## Ga₄P₃N (P3m1, no. 156)
GGA-PBE results
ΔH_f: -0.26 eV per atom